Computed values

compound, space group, system, functional, γ_surf [J/m2]
CaSc2Zn9(100), "C2/m, no. 12", slab thickness = 12.8 Å, MACE-MPA-0 (machine-learned potential), 1.13